First-principles data

Crystal, System, Theory, Remark, Difference in gas-referenced transition-state energy between the covered and clean surfaces (covered − clean) [eV]
reaction Rh(EtCp)(cod)* → Rh(EtCp)* + cod* on Rh(211) precovered with 7.9 O per nm², "1.78 nm² cell, cod: 1,5-cyclooctadiene", rev-vdW-DF2, "this method missed its lab check on clean surfaces' barriers; the layer rearranges into a higher form than its reference, and a lower one may exist; the clean surface was searched harder than the layer; DFT didn't follow the whole path; it binds differently on the clean surface; the clean surface's value is doubtful", 2.99
decomposition of H₂O* to OH* + H* over Ru(0001) in the presence of coadsorbed cyclopentadienyl (Cp) at 1.9 nm⁻², supercell area of 1.59 nm², RPBE//rev-vdW-DF2, the clean surface's cell may differ in width, 0.02